Zr3V3C (Fd-3m), Sn substituting for V (site 2 of 2), 1 in 12 / PBEsol+DMFT / highest long-lived on-site d-electron moment in the paramagnetic (PM) phase: 0.573 μB / largest instantaneous d-shell moment m<sub>inst</sub>: 2.015 μB